{"formula": "RbMg2Cd2Sb3", "sg": "Pmmm", "xc": "r2SCAN+rVV10", "m_e*[100] [m_e]": 0.14, "m_e* along b [m_e]": 0.16, "conduction-band effective mass along c [m_e]": 0.26}
{"formula": "TlAgMnCl4", "sg": "P21/m, no. 11", "xc": "r2SCAN+U+rVV10", "effective electron mass m*_e (∥ [10−1]) [m_e]": 0.44, "m_e* along b [m_e]": 0.60, "electron effective mass along a direction 19° from [101] [m_e]": 0.70}
{"formula": "AuScSnS3", "sg": "Cmcm, no. 63", "xc": "r2SCAN", "m_e* along b [m_e]": 0.32, "m_e*[100] [m_e]": 0.42, "conduction-band effective mass along c [m_e]": 0.58}
{"formula": "KNaIrF6", "sg": "P312", "xc": "r2SCAN", "m_e* (∥ ab) [m_e]": 23, "conduction-band effective mass along c [m_e]": 22}
{"formula": "CeUH2Br4", "sg": "P-6m2, no. 187", "xc": "r2SCAN+rVV10", "m_e* (∥ ab) [m_e]": 26}
{"formula": "Na3Y2BiSe6", "sg": "C2/m, no. 12", "xc": "r2SCAN+rVV10", "electron effective mass along a direction 10° from [101] [m_e]": 0.67, "m_e* along b [m_e]": 0.78, "electron effective mass along a direction 11° from [10−1] [m_e]": 0.93}
{"formula": "TlCu(SO4)2", "sg": "P-3, no. 147", "xc": "r2SCAN", "m_e* (∥ ab) [m_e]": 7.1, "conduction-band effective mass along c [m_e]": 7.6}
{"formula": "barium ditelluride", "sg": "I4/mcm, no. 140", "xc": "r2SCAN+rVV10", "m_e* (∥ ab) [m_e]": 0.34, "conduction-band effective mass along c [m_e]": 1.6}